## pilsenite (Bi₄Te₃) [R3̄m], -1.5% biaxial strain parallel to (0001)
LDA results
energy relative to the unstrained cell: 3.290 meV/atom
mean in-plane stress, positive in tension: -1.081 GPa

## Ga1 Ni1 Zn2 [P4/mmm], (001)-plane biaxial strain: +1.5%, cell clamped out of plane
PET-OMAD-S (machine-learned potential) results
energy relative to the unstrained cell: 3.834 meV/atom
mean in-plane stress, positive in tension: 2.793 GPa